Calculated properties

PBE gives Ca6N2BiSb [Fm-3m] a computed band-gap energy of 0.4 eV.
PBEsol gives the (110) facet of BC8 germanium (4.9 Å film, hydrogen-capped) a computed band-gap energy of 1.4 eV.
revPBE gives a (10-10) film of Ru (about 7 Å thick, with Pt for the outermost Ru) a computed band-gap energy of 0.0 eV.
rev-vdW-DF2 predicts that GST124 (GeSb<sub>2</sub>Te<sub>4</sub>) [R3m, #160] has a computed band-gap energy of 0.2 eV.